First-principles data

Calculations on the PtCu<sub>5</sub> (100) surface [C2/m] (12.9 Å film) with EAM (force field) yield a specific surface energy of 1.89 J/m^2. With rev-vdW-DF2, we obtain for the PdPtTe<sub>2</sub> (010) surface [P2<sub>1</sub>/m] (8.0 Å film) a density of states N(E) averaged over approximately E<sub>F</sub> ± 0.2 eV of 0.528 states/eV per atom.